Computed values

When monoclinic NpLi$_3$Sb$_2$Se$_6$ (C2/m, monoclinic) is calculated with HSE06, the computed minimum direct band gap is 2.03 eV.
When monoclinic CrRb$_2$CsCl$_6$ (P2$_1$/c, monoclinic) is calculated with r2SCAN+U+rVV10, the net magnetization is 0.3 μB/atom.